Calculated properties

ScRhAs (P-62m); r2SCAN; mean Bader charge (Sc) 1.59 e; mean Bader charge (Rh) -0.66 e; mean Bader charge (As) -0.93 e
C<sub>14</sub>H<sub>9</sub>Cl<sub>2</sub>NO<sub>5</sub> (P-1); r²SCAN+rVV10; mean Bader charge (C) 0.27 e; mean Bader charge (H) 0.10 e; mean Bader charge (O) -0.91 e; mean Bader charge (N) 0.34 e; mean Bader charge (Cl) -0.23 e
As2 Bi1 Sb3 Sc6 (C2/m); r2SCAN; mean Bader charge (Sc) 1.61 e; mean Bader charge (Bi) -1.45 e; mean Bader charge (Sb) -1.56 e; mean Bader charge (As) -1.76 e
Ba3Zn2 (P4/mbm); r2SCAN; mean Bader charge (Ba) 0.86 e; mean Bader charge (Zn) -1.21 e
Au6 Ca2 Ge3 (P-62m); r2SCAN; mean Bader charge (Ca) 1.48 e; mean Bader charge (Au) -0.60 e; mean Bader charge (Ge) 0.21 e
O3 Pb1 Rb4 (Pbca); r2SCAN; mean Bader charge (Rb) 0.79 e; mean Bader charge (Pb) 0.89 e; mean Bader charge (O) -1.36 e
VMnPtGa (F-43m); r2SCAN; mean Bader charge (V) 0.85 e; mean Bader charge (Mn) 0.54 e; mean Bader charge (Pt) -1.60 e; mean Bader charge (Ga) 0.21 e
Ag1 Nb1 Pd14 (P4/mmm); r2SCAN; mean Bader charge (Nb) 1.59 e; mean Bader charge (Pd) -0.12 e; mean Bader charge (Ag) 0.16 e
Na2SnTeO6 (P21/c); r2SCAN; mean Bader charge (Na) 0.88 e; mean Bader charge (Sn) 2.65 e; mean Bader charge (Te) 3.50 e; mean Bader charge (O) -1.32 e
Ni9 Sc2 Sn1 (P4/mmm); r2SCAN; mean Bader charge (Sc) 1.51 e; mean Bader charge (Ni) -0.40 e; mean Bader charge (Sn) 0.57 e
B6 Co4 O13 (I-43m); r²SCAN+U; mean Bader charge (Co) 1.39 e; mean Bader charge (B) 2.44 e; mean Bader charge (O) -1.56 e
C<sub>8</sub>H<sub>4</sub>CuN<sub>4</sub>NiS<sub>4</sub> (P4<sub>2</sub>/mmc); r²SCAN+rVV10; mean Bader charge (Cu) 1.07 e; mean Bader charge (Ni) 0.56 e; mean Bader charge (C) 0.43 e; mean Bader charge (N) -1.30 e; mean Bader charge (H) 0.12 e; mean Bader charge (S) -0.08 e